r²SCAN+D3(BJ) predicts that RhBiBr₆ (C2, monoclinic) has an E_f of -0.87 eV/atom.
r2SCAN predicts that Al₂Mg₂SrN₄ (Cm, monoclinic) has a median optical excitation energy of 7.717 eV.
PBEsol predicts that a (0 1 0)-oriented Pd₂Nb surface (Immm, orthorhombic) (11.7 Å thin film) has a surface energy γ of 2.66 J m⁻².
BLYP gives the (11-20) surface of Rb2NaIrCl6 (P-3m1) (14.0 Å film) an E_vac − E_CBM of 3.16 eV.
N12-SX gives a (1 0 0)-oriented ordered Mg₀.₂Hg₀.₈S₀.₂Te₀.₈ surface (I-4m2, tetragonal) (6.8 Å thin film) an ionisation energy of 5.23 eV.
r2SCAN gives the neutral Sb vacancy (V_{Sb}) (4-fold site) in SnIr₄Sr₂Sb₃ (P-4m2, tetragonal) (30-atom host supercell) a DOS near EF (about ±0.4 eV) of 0.590 states/eV per atom.
optB88-vdW gives P on the O site (P_{O}) in WRb₃O₃F₃ (R3, rhombohedral) (site fraction 1/9) (remark: doubtful: it includes the strain energy of another functional's geometry) a substitution energy of 5.97 eV.
HSE06 gives a (1 0 0)-oriented Al₂GaIn₃N₆ surface (C2, monoclinic) (14.9 Å thin film) a calculated band gap Eg of 1.94 eV.
PBEsol predicts that Hf on the Ta site (Hf_{Ta}) in Ru₂TaMg (Fm-3m, cubic) (Hf doping level: 12.5%) has a DOS near EF (about ±0.4 eV) of 0.753 states/eV per atom.
HSE06 predicts that ordered ScTe₀.₅Se₀.₅ (R3m, rhombohedral) has an incompressibility of 81 GPa.
r2SCAN gives Ga substituting for Hg (site 1 of 2) in Cd2HgTe3 (Cm) (1 in 6) a unit-cell edge length a of 17.09 angstrom, a lattice parameter b of 4.670 angstrom, a lattice constant c of 11.02 angstrom, a mean distance between the dopant and its 4 nearest neighbours of 2.722 angstrom and a volume change per atom of -0.127 %.
HSE06 gives Fe on the Si site (Fe_{Si}) in Sc₅Si₃ (P6₃/mcm, hexagonal) (site fraction 1/12) a DOS near EF (about ±0.4 eV) of 0.441 states/eV per atom.
r2SCAN gives Zr on the Ti site (Zr_{Ti}) in VTiO₃ (R-3, rhombohedral) (site fraction 1/8) a unit-cell edge length a of 5.092 angstrom, a lattice constant c of 13.99 angstrom, a mean distance between the dopant and its 6 nearest neighbours of 2.098 angstrom and a volume change per atom of 1.746 %.
PBEsol predicts that a (10-11) thin film of MgB₂ (t ≈ 11 Å, outermost Mg atoms replaced with Al) has a workfunction of 4.43 eV.
r2SCAN gives Ca₂GeAs₂ (Cmc2₁, orthorhombic) a V/N of 24.4 Å3/atom.
r2SCAN gives a (0 0 1)-oriented Ni₇Zr₂ surface (C2/m, monoclinic) (11.9 Å thin film) a DOS near EF (about ±0.2 eV) of 1.026 states/eV per atom.
vdW-DF2 gives a (1 1 0)-oriented RhWV₂ surface (P4/mmm, tetragonal) (4.3 Å thin film) a DOS near EF (about ±0.2 eV) of 1.106 states/eV per atom.
r2SCAN gives Al on the Ge site (Al_{Ge}) (site 2 of 2) in ordered Sn₀.₂₅Ge₀.₅Si₀.₂₅Se₂ (P2, monoclinic) (site fraction 1/8) a substitution energy of -0.63 eV.
PBEsol predicts that a (11-20)-oriented TlCaSbCl₆ surface (P312, trigonal) (3.5 Å thin film) has an ionisation energy of 6.62 eV.
PBEsol predicts that the (11-20) surface of LaAgPb (P63mc) (9.7 Å film) has a DOS near EF (about ±0.2 eV) of 0.347 states/eV per atom.
HSE06 gives celestine (SrSO₄) (Pnma, orthorhombic) a calculated band gap Eg of 8.03 eV.
r²SCAN+D3(BJ) predicts that the (010) surface of GaAlAsSb (Cm) (13.3 Å film) has a surface energy γ of 0.64 J m⁻².
PBEsol gives SrSbO₂Cl (Cmcm, orthorhombic) a Hill shear modulus of 28.02 GPa, a Young's modulus (Voigt–Reuss–Hill average) of 71.76 GPa, a polycrystalline Poisson's ratio ν (Hill average) of 0.281, an isotropic aggregate VP of 4.281 km/s and a vt (polycrystal) of 2.364 km/s.
HSE06 gives a (1 1 0)-oriented GaMoO₄ surface (I4₁md, tetragonal) (4.6 Å thin film) a net magnetic moment μ of 0.17 μB/atom.